Computed values

Formula  System  Functional  Remark  Result
monoclinic ZrO2 (P21/c) with uncompensated O vacancies on 3.12% of O sites  coherent with the polar phase's (111) plane at 0% biaxial strain, in its own energetically preferred orientation, Zr32O62 simulation cell  DFT-PBEsol  not checked against measurements; the monoclinic phase is strongly distorted  mean static permittivity (at fixed strain) 27.9; static permittivity normal to the film (at fixed strain, with its long axis at about 55° to the film's normal, its twofold axis at about 55° to the film's normal and the normal within its acute angle) 24.0; mean optical permittivity 6.03; lowest principal static permittivity (at fixed strain) 18.4; middle principal static permittivity (at fixed strain) 26.0; highest principal static permittivity (at fixed strain) 39.3
polar orthorhombic (Pca21) ZrO2 with Sr on 3.12% of the cation sites and W on 3.12% of the cation sites  zero pressure, one Zr30SrWO64 SQS  r²SCAN+rVV10  -  mean static permittivity (at fixed strain) 26.4; static permittivity along the long axis a (at fixed strain) 22.2; static permittivity along b (at fixed strain) 28.3; static permittivity along the polar axis c (at fixed strain) 28.6
Ta/N co-doped SrTiO3 perovskite (1 Ta replacing Ti and 1 N replacing O per 8 f.u.)  lowest-energy config. found, stress = 0, SG P1, pseudocubic a ≤ b ≤ c, single domain, 0 K, const. strain  DFT (LDA)  the same calculation in r2SCAN+rVV10 missed its lab check; a very soft mode makes the permittivity uncertain along one axis; the cell is polar, so this may be a frozen ferroelectric's response; omits the quantum motion that keeps real SrTiO3 non-polar  mean static permittivity 324; static permittivity along a 377; static permittivity along b 404; static permittivity along c 190
rutile modification of TiO2  (100) film strained 50% of the way to the lattice of SnO2, space group Pnn2, the ideal rutile cell's axes, single domain at 0 K and fixed strain  r²SCAN+rVV10 with PBEsol's Born charges and ε∞  this method missed its lab check; the cell is polar, so this may be a frozen ferroelectric's response; undoped rutile TiO2 comes out much too soft  mean static permittivity 116; static permittivity normal to the film 110; static permittivity along a 110; static permittivity along b 154; static permittivity along c 84.6
polar orthorhombic (Pca21) Hf0.5Zr0.5O2 with Ti on 6.25% of the cation sites  (111) film at -2% biaxial strain, one quasi-random Hf15Zr15Ti2O64 cell  DFT (LDA)  not checked against measurements  mean static permittivity (at fixed strain) 23.0; static permittivity normal to the film (at fixed strain) 24.5; mean optical permittivity 5.49; static permittivity along the long axis a (at fixed strain) 20.4; static permittivity along b (at fixed strain) 25.2; static permittivity along the polar axis c (at fixed strain) 23.6
O-deficient, Mg-doped monoclinic ZrO2 (P21/c), 3.12% of cation sites holding Mg and 1.56% of O sites empty for charge neutrality  coherent with the (001) plane of the polar phase at -3% biaxial strain, in its own most stable orientation, one SQS supercell (Zr31MgO63)  DFT-r2SCAN  not checked against measurements  mean static permittivity (at fixed strain) 18.4; static permittivity normal to the film (at fixed strain, with its long axis along the film's normal and its twofold axis in the film's plane) 15.9; mean optical permittivity 4.80; lowest principal static permittivity (at fixed strain) 15.7; middle principal static permittivity (at fixed strain) 19.4; highest principal static permittivity (at fixed strain) 20.1
m-phase Hf0.5Zr0.5O2 (P21/c), W dopant at 6.25% of cation sites, compensating cation vacancies at 3.12% of cation sites  zero pressure, one Zr15Hf14W2O64 SQS  DFT-r2SCAN  -  mean static permittivity (at fixed strain) 20.1; lowest principal static permittivity (at fixed strain) 16.3; middle principal static permittivity (at fixed strain) 21.3; highest principal static permittivity (at fixed strain) 22.6
polar orthorhombic (space group No. 29) ZrO2 with Ge on 6.25% of cation sites and uncompensated V_O on 3.12% of the O sublattice  zero pressure, one Zr30Ge2O62 SQS  DFT-HSE06  not checked against measurements  mean static permittivity (at fixed strain) 25.1; mean optical permittivity 4.70; static permittivity along the long axis a (at fixed strain) 22.3; static permittivity along b (at fixed strain) 25.7; static permittivity along the polar axis c (at fixed strain) 27.2
P21/c monoclinic phase of Hf0.5Zr0.5O2 with Si dopants occupying 18.8% of cation sites  zero pressure, one Hf13Zr13Si6O64 SQS  DFT-PBEsol  -  mean static permittivity (at fixed strain) 18.6; lowest principal static permittivity (at fixed strain) 16.7; middle principal static permittivity (at fixed strain) 18.7; highest principal static permittivity (at fixed strain) 20.2
P21/c monoclinic phase of ZrO2 with Ge dopants occupying 6.25% of cation sites  coherent with the (111) plane of the polar phase at +2% biaxial strain, in its own most stable orientation, one SQS supercell (Zr30Ge2O64)  DFT (LDA)  not checked against measurements  mean static permittivity (at fixed strain) 20.8; static permittivity normal to the film (at fixed strain, with its long axis at about 55° to the film's normal, its twofold axis at about 55° to the film's normal and the normal within its obtuse angle) 21.2; mean optical permittivity 5.44; lowest principal static permittivity (at fixed strain) 17.5; middle principal static permittivity (at fixed strain) 21.9; highest principal static permittivity (at fixed strain) 23.0
polar orthorhombic (space group No. 29) ZrO2 with Si on 6.25% of cation sites and uncompensated V_O on 3.12% of the O sublattice  zero pressure, one Zr30Si2O62 SQS  DFT (LDA)  not checked against measurements  mean static permittivity (at fixed strain) 25.1; mean optical permittivity 5.90; static permittivity along the long axis a (at fixed strain) 20.4; static permittivity along b (at fixed strain) 26.6; static permittivity along the polar axis c (at fixed strain) 28.5
tetragonal (P42/nmc) Hf0.5Zr0.5O2  clamped to the polar phase's (111) plane at -1% biaxial strain, in its own lowest orientation, one quasi-random Hf16Zr16O64 cell  DFT-PBEsol  the same calculation in r2SCAN+rVV10 missed its lab check; functionals disagree widely  mean static permittivity (at fixed strain) 73.2; static permittivity normal to the film (at fixed strain, with its fourfold axis at about 55° to the film's normal) 106.9; lowest principal static permittivity (at fixed strain) 18.8; middle principal static permittivity (at fixed strain) 55.0; highest principal static permittivity (at fixed strain) 145.7
O-deficient, Mn-doped monoclinic ZrO2 (P21/c), 6.25% of cation sites holding Mn and 3.12% of O sites empty for charge neutrality  zero pressure, one Zr30Mn2O62 SQS  DFT-PBEsol  -  mean static permittivity (at fixed strain) 20.4; lowest principal static permittivity (at fixed strain) 17.3; middle principal static permittivity (at fixed strain) 21.2; highest principal static permittivity (at fixed strain) 22.6
monoclinic (P21/c) Hf0.5Zr0.5O2 with Yb on 18.8% of the cation sites and compensating vacancies on 4.69% of the O sites  stress-free, one quasi-random Hf13Zr13Yb6O61 cell  DFT-PBEsol  -  mean static permittivity (at fixed strain) 18.6; lowest principal static permittivity (at fixed strain) 16.5; middle principal static permittivity (at fixed strain) 18.8; highest principal static permittivity (at fixed strain) 20.4
m-ZrO2 (P21/c) with 12.5 cat.% Ge clustered on adjacent cation sites  Zr28Ge4O64 supercell, cell shape and volume relaxed to zero stress  DFT-r2SCAN  the monoclinic phase is strongly distorted  mean static permittivity (at fixed strain) 20.7; lowest principal static permittivity (at fixed strain) 17.3; middle principal static permittivity (at fixed strain) 21.2; highest principal static permittivity (at fixed strain) 23.6
rutile TiO2 with 1 Si for Ti in 8 formula units  stress-free, space group C2/m, the ideal rutile cell's axes a ≤ b, single domain at 0 K and fixed strain  DFT (LDA)  the same calculation in r2SCAN+rVV10 missed its lab check; undoped rutile TiO2 comes out much too soft  mean static permittivity 94.6; static permittivity along a 80.6; static permittivity along b 80.6; static permittivity along c 123
Ta,N-codoped t-HfO2 (P42/nmc) with 6.25% Ta on the cation sublattice and 3.12% N on the anion sublattice  zero pressure, one Hf30Ta2O62N2 SQS  r²SCAN+rVV10  this method missed its lab check; the tetragonal cell is distorted, and is tetragonal only on average  mean static permittivity (at fixed strain) 36.4; lowest principal static permittivity (at fixed strain) 19.1; middle principal static permittivity (at fixed strain) 39.4; highest principal static permittivity (at fixed strain) 50.6
Ruddlesden-Popper phase Sr5Ti4O13  (001) film at -0.5% biaxial strain, space group Ccce, the ideal Ruddlesden-Popper cell's axes a ≤ b, single domain at 0 K and fixed strain  r²SCAN+rVV10 with PBEsol's Born charges and ε∞  this method missed its lab check  mean static permittivity 166; static permittivity normal to the film 52.2; static permittivity along a 223; static permittivity along b 223; static permittivity along c 52.2
O-deficient, Cr-doped monoclinic ZrO2 (P21/c), 12.5% of cation sites holding Cr and 3.12% of O sites empty for charge neutrality  zero pressure, one Zr28Cr4O62 SQS  DFT-HSE06  -  mean static permittivity (at fixed strain) 18.6; lowest principal static permittivity (at fixed strain) 15.8; middle principal static permittivity (at fixed strain) 19.3; highest principal static permittivity (at fixed strain) 20.7
tetragonal (P42/nmc) ZrO2 with Pb on 3.12% of the cation sites and compensating vacancies on 1.56% of the O sites  stress-free, one quasi-random Zr31PbO63 cell  DFT-r2SCAN  the same calculation in r2SCAN+rVV10 missed its lab check; functionals disagree widely  mean static permittivity (at fixed strain) 85.2; lowest principal static permittivity (at fixed strain) 19.8; middle principal static permittivity (at fixed strain) 115.1; highest principal static permittivity (at fixed strain) 120.6
monoclinic (P21/c) Hf0.5Zr0.5O2 with V on 12.5% of the cation sites and compensating vacancies on 3.12% of the cation sites  stress-free, one quasi-random Zr14Hf13V4O64 cell  DFT-HSE06  -  mean static permittivity (at fixed strain) 20.6; lowest principal static permittivity (at fixed strain) 17.1; middle principal static permittivity (at fixed strain) 21.4; highest principal static permittivity (at fixed strain) 23.5
rutile TiO2  (001) film at -2% biaxial strain, space group P42/mnm, the ideal rutile cell's axes a ≤ b, single domain at 0 K and fixed strain  DFT (LDA)  the same calculation in r2SCAN+rVV10 missed its lab check; undoped rutile TiO2 comes out much too soft  mean static permittivity 171; static permittivity normal to the film 219; static permittivity along a 147; static permittivity along b 147; static permittivity along c 219
polar orthorhombic (Pca21) ZrO2 with Ba on 3.12% of the cation sites and Nb on 6.25% of the cation sites  zero pressure, one Zr29Nb2BaO64 SQS  DFT-PBEsol  -  mean static permittivity (at fixed strain) 28.7; static permittivity along the long axis a (at fixed strain) 24.6; static permittivity along b (at fixed strain) 32.1; static permittivity along the polar axis c (at fixed strain) 29.3
polar orthorhombic (Pca21) Hf0.5Zr0.5O2 with Ba on 3.12% of the cation sites and compensating vacancies on 1.56% of the O sites  (111) film, in-plane biaxial strain -1%, a single quasi-random Zr16Hf15BaO63 configuration  DFT-r2SCAN  not checked against measurements  mean static permittivity (at fixed strain) 23.3; static permittivity normal to the film (at fixed strain) 24.2; mean optical permittivity 4.86; static permittivity along the long axis a (at fixed strain) 20.5; static permittivity along b (at fixed strain) 24.4; static permittivity along the polar axis c (at fixed strain) 25.0
O-deficient, Sm-doped monoclinic HfO2 (P21/c), 12.5% of cation sites holding Sm and 3.12% of O sites empty for charge neutrality  zero pressure, one Hf28Sm4O62 SQS  r²SCAN+rVV10  -  mean static permittivity (at fixed strain) 17.5; lowest principal static permittivity (at fixed strain) 15.0; middle principal static permittivity (at fixed strain) 18.0; highest principal static permittivity (at fixed strain) 19.4
monoclinic (P21/c) ZrO2 with La on 6.25% of the cation sites and F on 3.12% of the anion sites  stress-free, one quasi-random Zr30La2O62F2 cell  DFT (LDA)  -  mean static permittivity (at fixed strain) 19.8; lowest principal static permittivity (at fixed strain) 16.5; middle principal static permittivity (at fixed strain) 20.3; highest principal static permittivity (at fixed strain) 22.4
O-deficient, Ca-doped monoclinic ZrO2 (P21/c), 3.12% of cation sites holding Ca and 1.56% of O sites empty for charge neutrality  coherent with the (001) plane of the polar phase at 0% biaxial strain, in its own most stable orientation, one SQS supercell (Zr31CaO63)  r²SCAN+rVV10  not checked against measurements  mean static permittivity (at fixed strain) 19.5; static permittivity normal to the film (at fixed strain, with its long axis along the film's normal and its twofold axis in the film's plane) 16.4; mean optical permittivity 4.84; lowest principal static permittivity (at fixed strain) 16.1; middle principal static permittivity (at fixed strain) 21.0; highest principal static permittivity (at fixed strain) 21.6
HfO2 in the monoclinic P21/c phase with cation-site fractions of 6.25% Al and 6.25% Sc and a compensating O-site vacancy fraction of 3.12%  zero pressure, one Hf28Al2Sc2O62 SQS  DFT-PBEsol  -  mean static permittivity (at fixed strain) 18.3; lowest principal static permittivity (at fixed strain) 15.6; middle principal static permittivity (at fixed strain) 18.9; highest principal static permittivity (at fixed strain) 20.5
O-deficient, Co-doped monoclinic ZrO2 (P21/c), 9.38% of cation sites holding Co and 4.69% of O sites empty for charge neutrality  zero pressure, one Zr29Co3O61 SQS  DFT-r2SCAN  -  mean static permittivity (at fixed strain) 19.1; lowest principal static permittivity (at fixed strain) 16.7; middle principal static permittivity (at fixed strain) 20.0; highest principal static permittivity (at fixed strain) 20.7
La/Sc co-doped SrTiO3 perovskite (4 La replacing Sr and 4 Sc replacing Ti per 8 f.u.)  one SQS supercell relaxed to zero stress, P1 symmetry, apc ≤ bpc ≤ cpc, monodomain, fixed-strain response at T = 0 K  DFT-PBEsol  the same calculation in r2SCAN+rVV10 missed its lab check; the cell is polar, so this may be a frozen ferroelectric's response; omits the quantum motion that keeps real SrTiO3 non-polar  mean static permittivity 50.0; static permittivity along a 48.9; static permittivity along b 53.5; static permittivity along c 47.6
polar orthorhombic (Pca21) Hf0.5Zr0.5O2 with Y on 6.25% of the cation sites and compensating vacancies on 1.56% of the O sites  (001) film, in-plane biaxial strain -1%, a single quasi-random Hf15Zr15Y2O63 configuration  r²SCAN+rVV10  not checked against measurements  mean static permittivity (at fixed strain) 22.1; static permittivity normal to the film (at fixed strain) 24.3; mean optical permittivity 4.82; static permittivity along the long axis a (at fixed strain) 19.2; static permittivity along b (at fixed strain) 22.9; static permittivity along the polar axis c (at fixed strain) 24.3
BaTiO3 perovskite  (001) film at -1% biaxial strain, space group Cm, pseudocubic axes a ≤ b, single domain at 0 K and fixed strain  r²SCAN+rVV10 with PBEsol's Born charges and ε∞  this method missed its lab check; functionals give different space groups; the cell is polar, so this may be a frozen ferroelectric's response  mean static permittivity 83.1; static permittivity normal to the film 29.0; static permittivity along a 109; static permittivity along b 111; static permittivity along c 28.9